Compound	Symmetry	Method	Result
BaTa2O6 (barium tantalum oxide)	C2/m	r2SCAN meta-GGA	mean phonon frequency (Ba) 94 cm-1; mean phonon frequency (Ta) 183 cm-1; mean phonon frequency (O) 447 cm-1
Al3Fe2O12Y3 garnet	-	r2SCAN+U	mean phonon frequency (Y) 186 cm-1; mean phonon frequency (Fe) 257 cm-1; mean phonon frequency (Al) 475 cm-1; mean phonon frequency (O) 461 cm-1
MnPtAsO6	C2/c	r2SCAN+U	mean phonon frequency (Mn) 233 cm-1; mean phonon frequency (Pt) 208 cm-1; mean phonon frequency (As) 296 cm-1; mean phonon frequency (O) 495 cm-1
SrGe2O5	P-1	r2SCAN meta-GGA	mean phonon frequency (Sr) 156 cm-1; mean phonon frequency (Ge) 284 cm-1; mean phonon frequency (O) 473 cm-1